First-principles data

## cyclo[CH2CH2CH2CH2CH2CH] adsorbed on W(110)
r2SCAN+rVV10//rev-vdW-DF2 results
remark: the same calculation in rev-vdW-DF2 missed its lab check
formation energy relative to CH<sub>4</sub>(g) and H<sub>2</sub>(g): 3.89 eV

## sapphire (Al<sub>2</sub>O<sub>3</sub>), H–Ga complex (H<sub>i</sub>–Ga<sub>Al</sub>), charge +1, C1 symmetry, local vibrational mode: the highest of 3, mainly a stretch of O-H
RPBE at r2SCAN's lattice results
remark: rough, as the stretch pulls hard on its neighbours
harmonic vibrational frequency: 3079 cm⁻¹

## amorphous InGaZnO4 of low density (4.75 g/cm³), O atom (bonded to 1 In and 2 Ga; 2.65 Å from the defect) at an O vacancy (charge 0; the missing O was bonded to 3 In; nearest metals In at 1.9 Å, In at 2.1 Å, In at 2.4 Å, Ga at 3.3 Å and Ga at 3.6 Å)
LAK on r2SCAN geometries results
remark: such values missed their lab check; a learned potential made the glass
¹⁷O NMR quadrupolar coupling parameter C_Q: 4.94 MHz

## amorphous SiO2 with 4.1 OH per nm², reaction [C2H3O2]* + HfCp2Me2 → Me* + [C2H3O2]Hf(C5H5)2Me (HfCp2Me2 = bis(cyclopentadienyl)dimethylhafnium) at a full inhibitor layer of acetic acid (bound by AcOH + OH* → C2H3O2* + H2O; 3.4 per nm²), 1.45 nm² cell, gas at 10 Pa
transition-state theory on r2SCAN+rVV10 results
remark: not checked against measurements; one patch of a glass that a learned potential made; the separated products may be too high; the slab has a lower form; with estimated vibrations
Arrhenius activation energy of the gaseous product's desorption step, 250 °C: 0.70 eV
log10 of the prefactor of desorption of the gaseous product in s⁻¹ at 250 °C: 19.0
log10(k<sub>des</sub>/s⁻¹) of the gaseous product at 250 °C: 12.3

## NaIrO3 in Cmcm, r2SCAN structure, axes a < c < b
LAK + Boltzmann transport with a constant relaxation time results
remark: the same calculation in r2SCAN missed its lab check on Hall coefficients for a constant mean free path; so anisotropic that a polycrystal's value can lie far from the mean; numerically unsure, as it hardly conducts in one direction
ordinary R<sub>H</sub> at 295 K (H ∥ a, low-field limit, negative if electron-like): -3.97 ×10⁻¹⁰ m³/C
ordinary Hall coefficient R<sub>0</sub> at 295 K in a weak field parallel to b (negative for electron-like carriers): -1.60 ×10⁻¹⁰ m³/C
normal Hall coefficient at 295 K in a weak magnetic field parallel to c (negative for n-type conduction): 1.17 ×10⁻¹⁰ m³/C
orientationally averaged weak-field ordinary Hall coefficient at 295 K: -1.47 ×10⁻¹⁰ m³/C

## β-Si<sub>3</sub>N<sub>4</sub>(0001) with surface group densities of 6.0 nm⁻² (OH) and 6.0 nm⁻² (NH), reaction O-H* + Mo(NtBu)2(NMe2)2 → O-Mo(NtBu)(NHtBu)(NMe2)2* (Mo(NtBu)2(NMe2)2 = bis(tert-butylimido)bis(dimethylamido)molybdenum), surface cell area 1.50 nm²
r2SCAN+rVV10 results
remark: this method missed its lab check on barriers; a lower path may exist; the slab has a lower form
activation energy E<sub>a</sub> referenced to the adsorbed state: 0.54 eV
saddle-point energy relative to the isolated reactants: -0.57 eV

## a-HfO<sub>2</sub> (6.7 OH/nm²), (cyclopentadienyl)tris(dimethylamido)hafnium adsorbed on a full inhibitor layer of butyl(dimethylamino)dimethylsilane (bound by SiMe2(nBu)(NMe2) + H* → SiC6H15* + C2H7N; 2.5 per nm²), less one molecule per cell,, surface cell area 1.19 nm²
ωB97M-V//r2SCAN+rVV10 results
remark: not checked against measurements; one patch of a glass that a learned potential made
non-dissociative adsorption energy (negative if bound): -1.10 eV

## MgPd<sub>2</sub> in Pnma, relaxed using the r2SCAN functional, b the shortest axis and c the longest
r2SCAN + spin-orbit coupling + Boltzmann transport with a constant mean free path results
remark: the same calculation in r2SCAN missed its lab check; so anisotropic that a polycrystal's value can lie far from the mean
effective carrier density derived from the magnitude of the averaged Hall coefficient at 295 K: 1.85 ×10²² cm⁻³
295 K Hall mobility per nm of MFP: 1.83 cm2/V·s